Simulation summary

Crystal	System	Theory	Remark	Intrinsic coercive field from the maximum slope of the switching path, forward [MV/cm]	Backward-switching intrinsic Ec, from the steepest gradient of the energy–polarization path [MV/cm]
polar orthorhombic (Pca21) HfO2	biaxial strain 0% in the (001) film plane, domain-wall-free switching along the path that swaps polar and spacer layers	r2SCAN+rVV10	this method missed its lab check; real films switch at far lower fields	19.9	19.5
polar orthorhombic (Pca21) Hf0.5Zr0.5O2 with Y on 6.25% of the cation sites and compensating vacancies on 1.56% of the O sites	(111) film at 0% biaxial strain, one quasi-random Hf15Zr15Y2O63 cell, uniform polarization reversal with the polar and spacer layers swapping roles	DFT-PBEsol	the same calculation in r2SCAN+rVV10 missed its lab check; real films switch at far lower fields	10.5	8.1